Calculated properties

| compound | space group | theory | result |
|---|---|---|---|
| K7Na7Ta2Nb12O28 | P-3 | hybrid DFT (HSE06) | calculated Eg (with SOC) 2.17 eV |
| Li3Ag2Al5S10 | I-4 | r²SCANh | calculated Eg (with SOC) 4.01 eV; density 2.82 g/cm³; E_compound − E_competing phases 1 meV per atom |
| Hf7VPd8InSn7 | F-43m | DFT (r2SCAN) | calculated Eg (with SOC) 0.35 eV |
| Na15CaIn4O9F11 | Pm | hybrid DFT (HSE06) | calculated Eg (with SOC) 1.52 eV |
| Sr5Ca2Hf7(BO3)14 | P-1 | PBE0 | calculated Eg (with SOC) 7.83 eV; density 5.15 g/cm³; E_compound − E_competing phases 4 meV per atom |
| Ti7Co6Cu2Sb8 | Imm2 | hybrid DFT (HSE06) | calculated Eg (with SOC) 1.03 eV |
| Na2Ba5Sr10Si32 | P1 | hybrid DFT (HSE06) | calculated Eg (with SOC) 1.23 eV |
| Y4MnFe2AlO12 | P21/c | hybrid DFT (HSE06) | calculated Eg (with SOC) 2.78 eV |